Computed values

cobalt diffusing through bulk iridium was studied in DFT-r2SCAN (remark: this method missed its lab check), where its Co_Ir–V_Ir pair migration barrier equals 2.41 eV.